Calculated properties

AuSnBi in R-3m was studied in rVV10, where its lowest optical phonon at the zone centre (negative if imaginary) equals 33.07 cm⁻¹.